Simulation summary

Compound, Symmetry, System, Method, Remark, Result
4H-SiC, P6_3mc, "(O_C–B_C) defect complex, ground-state configuration in each charge state", DD-r²SCAN, not checked against measurements, "trace of the relaxation volume tensor for q = -1, E_F at the VBM 7.8 Å3; relaxation volume for q = -1, E_F at the CBM 7.4 Å3; ∂E^f/∂ε_biax, (001) plane, tensile ε > 0, q = -1, E_F = VBM -129 meV/%; minimum ∂E_form/∂ε over orientations, uniaxial tension along [100] with lateral relaxation, charge state -1, Fermi level at E_v -135 meV/%; formation energy change per unit tensile strain under [100] uniaxial stress, highest value over orientations, q = -1, E_F at the valence band maximum 108 meV/%"
HfO2, Pca2_1, "(N_O–F_O) defect complex, ground-state configuration in each charge state", HSE06, not checked against measurements, "trace of the relaxation volume tensor for q = -2, E_F at the VBM 8.0 Å3; relaxation volume for q = -2, E_F at the CBM 5.2 Å3; ∂E^f/∂ε_biax, (001) plane, tensile ε > 0, q = -2, E_F = VBM -53 meV/%; first derivative of the defect formation energy with respect to tensile strain, [100] uniaxial stress, q = -2, Fermi level pinned at the top of the valence band 9 meV/%"
c-Si, -, "He_i defect, minimum-energy geometry along the jump path", r2SCAN, this method missed its lab check, relaxation volume in charge state 0 4.4 Å3